Calculated properties

Formula; Symmetry; Case; Theory; Result
CsTa2Se4; Pmm2; -; DFT (r2SCAN); total magnetic moment per atom 0.00 μB per atom
Ti7WRu6; R-3; (11-20) facet; DFT (r2SCAN); WF 3.98 eV
La2MgO4; Cmce; -; hybrid DFT (HSE06); atomic volume 13.7 Å3/atom
MoIrPt7; Fmm2; (010) facet; DFT (r2SCAN); surface energy σ 1.81 J/m²